* gaseous CrH, name: chromium monohydride: ωB97M-V//ωB97X-D3(BJ) Cr 4s character of the vertically ionized orbital 55 %, Cr 3d character of the vertically ionized orbital 38 %, H 1s character of the vertically ionized orbital 4 %, r_rms of the orbital vacated on vertical ionisation 1.6 Å